We ran PBE0 on In2SSe (R3m) and found that its calculated bandgap energy is 1.77 eV.

When the (100) surface of WP (I41md) (4.8 Å film) is calculated with r2SCAN, the calculated bandgap energy is 0.00 eV. Experimentally, bulk WP (B31, Pnma) has a band gap of 0 eV (a metal, no gap).